- substrate-free ultrathin HfO$_{2}$ film (polar orthorhombic Pmn21 parent phase, (110) orientation, 5 cation layers), indexed on a 3.4 × 5.1 × 3.8 Å cell, with 4 H2O taken up on each face per 47 Å² cell: r²SCAN+rVV10 (remark: not checked against measurements) mean bond length of OH bound to 2 cations (at the surface) 2.16 Å, mean Bader charge of OH bound to 2 cations (at the surface) -0.70 e, mean bond length of H2O bound to 1 cation (at the surface) 2.31 Å, mean Bader charge of H2O bound to 1 cation (at the surface) 0.00 e